amorphous SiO2 with 4.1 OH per nm², band of the bend of OH bonded to Si (mixed with the motion of the slab's own bonds; the 3rd highest in wavenumber of 3 such; one mode per cell) at the reacting site before the step O-H* + Si(nPr)(OMe)3 → O-Si(OMe)3* + C3H8, 1.5 nm² cell by rev-vdW-DF2 (remark: not checked against measurements; one small patch, and a learned potential made the glass; less sure, as it couples to atoms that were held) → per-cell infrared absorption intensity for light polarized normal to the surface 15 km/mol